When the reactant complex of the gas-phase abstraction Ru(Me-amd)2(CO)2 + CH3 → Ru(CH3NC(CH2)NCH3)(Me-amd)(CO)2 + CH4 (doublet; Me-amd: N,N'-dimethylacetamidinate) is calculated with PW6B95-D3(BJ)//ωB97X-D3(BJ) (remark: not checked against measurements), the H − H(separated reactants) at 298 K is -5.2 kJ mol⁻¹.

We ran ωB97M-V//ωB97X-D3(BJ) on the product complex of the gas-phase protolysis Ru(dmpd)2 + N2H4 → Ru(NH2NH)(dmpd) + Hdmpd (singlet; Hdmpd: 2,4-dimethyl-1,3-pentadiene, dmpd: 2,4-dimethylpentadienyl) (remark: not checked against measurements) and found that its H − H(separated reactants) at 298 K is 62.2 kJ mol⁻¹.

When the product complex (PC) for Pt(CH2CHCH2)2 + HBr → Pt(CH2CHCH2)Br + CH3CHCH2 (protolysis, gas phase) (multiplicity: singlet) is calculated with PBE0-D3(BJ)//ωB97X-D3(BJ) (remark: not checked against measurements), the H − H(separated reactants) at 298 K is -135.7 kJ mol⁻¹.

We ran PBE0-D3(BJ)//ωB97X-D3(BJ) on the reactant complex of the gas-phase protolysis ScCp2Cl + HCl → ScCpCl2 + CpH (singlet) (remark: not checked against measurements) and found that its H − H(separated reactants) at 298 K is -44.5 kJ mol⁻¹.

We ran ωB97M-V//ωB97X-D3(BJ) on the pre-reactive complex for the protonolysis reaction In(CH3)3 + CH3SH → In(CH3S)(CH3)2 + CH4 in the gas phase (multiplicity: singlet) (remark: not checked against measurements) and found that its H − H(separated reactants) at 298 K is -41.1 kJ mol⁻¹.

When the pre-reactive complex for the protonolysis reaction InFI2 + HI → InI3 + HF in the gas phase (multiplicity: singlet) is calculated with ωB97M-V//ωB97X-D3(BJ) (remark: not checked against measurements), the H − H(separated reactants) at 298 K is -32.7 kJ mol⁻¹.

When the pre-reaction complex of the gas-phase ligand exchange RhCl3 + GeH4 → RhHCl2 + GeH3Cl (multiplicity: singlet) is calculated with r2SCAN-D4//ωB97X-D3(BJ) (remark: not checked against measurements; a ground state's spin is unsure), the H − H(separated reactants) at 298 K is -66.4 kJ mol⁻¹.

We ran PBE0-D3(BJ)//ωB97X-D3(BJ) on the initial complex formed between TaCl5 and SiHCl in the gas phase en route to the insertion product Ta(SiHCl2)Cl4 (multiplicity: singlet) (remark: not checked against measurements) and found that its H − H(separated reactants) at 298 K is -107.6 kJ mol⁻¹.

When the reactant complex (RC) for WBr5 + (CH3)2NNH2 → W(CH3N(CH3)NH)Br4 + HBr (protolysis, gas phase) (doublet state) is calculated with r2SCAN-D4//ωB97X-D3(BJ) (remark: not checked against measurements; strong spin-orbit coupling is left out), the H − H(separated reactants) at 298 K is -102.5 kJ mol⁻¹.

When the reactant complex of the gas-phase oxidative addition Ru(PhEt) + HBr → RuH(PhEt)Br (triplet; PhEt: ethylbenzene) is calculated with PBE0-D3(BJ)//ωB97X-D3(BJ) (ωB97X-V for some structures) (remark: not checked against measurements), the H − H(separated reactants) at 298 K is -59.5 kJ mol⁻¹.

When the pre-reaction complex of the gas-phase ligand exchange In(CH3)F2 + Al(CH3)3 → In(CH3)2F + Al(CH3)2F (multiplicity: singlet) is calculated with PBE0-D3(BJ)//ωB97X-D3(BJ) (remark: not checked against measurements), the H − H(separated reactants) at 298 K is -32.2 kJ mol⁻¹.

When an intermediate of the gas-phase reaction Ru(cyclo[CHCHCHCHN])(EtCp) + Si(CH3)(OSiH3)3 → Ru(cyclo[CHCHCHCHN])(CH3) + Si(OSiH3)3(cyclo[C(CH2CH3)CHCHCHCH]) (singlet, whose only reacting bonds are the old Ru-C and the new Ru-C; second reactant: a molecular model of a methyl; surface modeled: a low-k organosilicate) is calculated with r2SCAN-D4//ωB97X-D3(BJ) (remark: not checked against measurements), the H − H(separated reactants) at 298 K is 167.9 kJ mol⁻¹.

We ran PBE0-D3(BJ)//ωB97X-D3(BJ) on the reactant complex of the gas-phase protolysis Ga(CH3)(NH2)2 + NH3 → Ga(NH2)3 + CH4 (singlet) (remark: not checked against measurements) and found that its H − H(separated reactants) at 298 K is -58.1 kJ mol⁻¹.

When the reactant complex of the gas-phase ligand exchange Mo(CH2CHCH2)4 + AlH3 → MoH(CH2CHCH2)3 + AlH2(CH2CHCH2) (singlet) is calculated with r2SCAN-D4//ωB97X-D3(BJ) (remark: not checked against measurements), the H − H(separated reactants) at 298 K is -43.2 kJ mol⁻¹.

We ran PW6B95-D3(BJ)//ωB97X-D3(BJ) on an intermediate of the gas-phase addition Ta((CH3)3CN)(N(CH3)2)3 + SiH2Cl2 → Ta(SiH2ClNC(CH3)3)(N(CH3)2)3Cl (in the singlet state, with the new bonds and those yet to be cleaved) (remark: not checked against measurements) and found that its H − H(separated reactants) at 298 K is -16.9 kJ mol⁻¹.

When an intermediate of the gas-phase ligand exchange IrHF5 + BH3 → IrH2F4 + BH2F (quartet, whose only reacting bonds are the old B-H and the new B-F) is calculated with PBE0-D3(BJ)//ωB97X-D3(BJ) (remark: not checked against measurements; strong spin-orbit coupling is left out), the H − H(separated reactants) at 298 K is -180.9 kJ mol⁻¹.

When the reactant complex of the gas-phase ligand exchange HfH(CH3O)3 + AlH3 → HfH2(CH3O)2 + AlH2(CH3O) (singlet) is calculated with PBE0-D3(BJ)//ωB97X-D3(BJ) (remark: not checked against measurements), the H − H(separated reactants) at 298 K is -135.6 kJ mol⁻¹.

When the product complex of the gas-phase ligand exchange Ru(acac)3 + BH3 → RuH(acac)2 + BH2OC(CH3)(CHC(CH3)(O)) (doublet; acac: acetylacetonate) is calculated with PW6B95-D3(BJ)//ωB97X-D3(BJ) (remark: not checked against measurements), the H − H(separated reactants) at 298 K is -129.6 kJ mol⁻¹.

When the reactant complex (RC) for AlH(CH3)2 + (CH3)2NNH2 → Al(CH3N(CH3)NH)(CH3)2 + H2 (protolysis, gas phase) (multiplicity: singlet) is calculated with r2SCAN-D4//ωB97X-D3(BJ) (remark: not checked against measurements), the H − H(separated reactants) at 298 K is -120.3 kJ mol⁻¹.

When the reactant complex of the gas-phase protolysis Ti(CH3O)2Br2 + CH3OH → Ti(CH3O)3Br + HBr (singlet) is calculated with PBE0-D3(BJ)//ωB97X-D3(BJ) (remark: not checked against measurements), the H − H(separated reactants) at 298 K is -48.6 kJ mol⁻¹.

We ran r2SCAN-D4//ωB97X-D3(BJ) on the reactant complex of the gas-phase abstraction Ru(cymene)(tmm) + CH3 → Ru(cyclo[C(CH(CH2)(CH3))CHCHC(CH3)CHCH])(tmm) + CH4 (doublet; cymene: p-cymene, tmm: trimethylenemethane) (remark: not checked against measurements) and found that its H − H(separated reactants) at 298 K is -3.3 kJ mol⁻¹.

When the reactant complex of the gas-phase protolysis WBr5 + (CH3)3CNH2 → W((CH3)3CNH)Br4 + HBr (doublet) is calculated with r2SCAN-D4//ωB97X-D3(BJ) (remark: not checked against measurements; strong spin-orbit coupling is left out), the H − H(separated reactants) at 298 K is -110.7 kJ mol⁻¹.

We ran PBE0-D3(BJ)//ωB97X-D3(BJ) on the pre-reaction complex of the gas-phase ligand exchange MoO(CH3)3Cl + Al(CH3)3 → MoO(CH3)4 + Al(CH3)2Cl (multiplicity: singlet) (remark: not checked against measurements) and found that its H − H(separated reactants) at 298 K is -56.5 kJ mol⁻¹.

We ran ωB97M-V//ωB97X-D3(BJ) on an intermediate of the gas-phase reaction Ru(EtCp)(dmpd) + Si(NH2)4 → Ru(dmpd)(NH2) + Si(NH2)3(cyclo[C(CH2CH3)CHCHCHCH]) (singlet, with both the old and the new bonds; second reactant: a molecular model of an amino group; surface modeled: silicon nitride; dmpd: 2,4-dimethylpentadienyl) (remark: not checked against measurements) and found that its H − H(separated reactants) at 298 K is 167.3 kJ mol⁻¹.